First-principles data

We ran RPBE//rev-vdW-DF2 on N2O coadsorbed with acac on Ru(0001) (acac preadsorbed at 2.5 nm⁻²) (1.59 nm² cell, acac: acetylacetonate) (remark: the same calculation in rev-vdW-DF2 missed its lab check on clean surfaces) and found that its adsorption energy (negative if bound) is -0.14 eV. We ran r2SCAN+rVV10 on HfCp(NMe2)3 adsorbed on Si(111), with one Cl on each top Si atom (molecularly adsorbed at 0.87 per nm²) (remark: not checked against measurements; the gap nearly closes, so it's sensitive to the cell and method) and found that its adsorption energy (negative if bound) is -0.60 eV. We ran r2SCAN+rVV10 on EtSH adsorbed on GaN(0001), with three Cl for every four top Ga atoms (molecularly adsorbed at 0.95 per nm²) (remark: not checked against measurements; the slab has an unscreened polarization field) and found that its adsorption energy (negative if bound) is -0.28 eV. When (CH3)2NNH2 adsorbed on the (111) face of rhodium after preadsorption of 1.9 C5H4CH3 groups per nm² (supercell area of 1.57 nm²) is calculated with r2SCAN+rVV10//rev-vdW-DF2 (remark: the same calculation in rev-vdW-DF2 missed its lab check on clean surfaces; the slab's lower magnetic state isn't used), the adsorption energy (negative if bound) is -1.46 eV. When Ti(NMe2)4 adsorbed on bare Al(111) (coverage 0.91 per nm², intact) is calculated with r2SCAN+rVV10 (remark: this method missed its lab check; partly dissociated, with a bond stretched by over 18%), the adsorption energy (negative if bound) is -1.30 eV. We ran optB88-vdW//rev-vdW-DF2 on SiH(CH3)3 on Ir(111) with 1.9 hfac nm⁻² preadsorbed (1.61 nm² cell, hfac: hexafluoroacetylacetonate) (remark: the same calculation in rev-vdW-DF2 missed its lab check on clean surfaces) and found that its adsorption energy (negative if bound) is -0.70 eV. When Ti(N(CH3)2)4 adsorbed on the Si/Ti-terminated (0001) surface of Ti5Si3 is calculated with r2SCAN+rVV10//rev-vdW-DF2 (remark: the same calculation in rev-vdW-DF2 missed its lab check; run without spin, with rev-vdW-DF2's change with spin added), the adsorption energy (negative if bound) is -3.59 eV and the formation energy (against Ti(s), CH4(g), NH3(g) and H2(g)) is 3.09 eV. When Co(iPr-dad)2 adsorbed on Co/Si-terminated CoSi(100) precovered with 2.6 CH3 per nm² (1.56 nm² cell, iPr-dad: 1,4-diisopropyl-1,4-diazabutadiene) is calculated with rev-vdW-DF2 (remark: this method missed its lab check on clean surfaces; the program warned about an electronic state), the adsorption energy (negative if bound) is -1.76 eV and the change in adsorption energy from the clean surface (positive if weaker) is 0.40 eV. When adsorbed HCHO on Mo(110) with preadsorbed F at 10.7 atoms/nm² (supercell area of 1.12 nm²) is calculated with RPBE//rev-vdW-DF2 (remark: the same calculation in rev-vdW-DF2 missed its lab check on clean surfaces; the layer rearranges into a higher form than its reference, and a lower one may exist; the layer has a lower arrangement that the search missed), the adsorption energy (negative if bound) is -1.27 eV and the change in adsorption energy from the clean surface (positive if weaker) is 0.30 eV. We ran optB88-vdW//rev-vdW-DF2 on CH3OH adsorbed on the Al-terminated NiAl(100) surface (remark: the same calculation in rev-vdW-DF2 missed its lab check) and found that its adsorption energy (negative if bound) is -1.06 eV and its formation energy (against CH4(g), H2O(g) and H2(g)) is 0.09 eV. We ran RPBE//rev-vdW-DF2 on Al(iPr-amd)(C2H5)2 adsorbed on Al/Cu-terminated θ-CuAl2(101) (iPr-amd: N,N'-diisopropylacetamidinate) (remark: the same calculation in rev-vdW-DF2 missed its lab check) and found that its adsorption energy (negative if bound) is 1.03 eV and its formation energy (against Al(s), CH4(g), NH3(g) and H2(g)) is 11.60 eV. When SiH4 adsorption on the Ru/Si-terminated CsCl-type RuSi(110) surface bearing 13.4 O per nm² (supercell area of 0.97 nm²) is calculated with RPBE//rev-vdW-DF2 (remark: the same calculation in rev-vdW-DF2 missed its lab check on clean surfaces; the surface itself rearranges; the layer rearranges into a lower form than its reference; it may split as it lands; may include a further rebuilding of the surface), the adsorption energy (negative if bound) is 0.15 eV.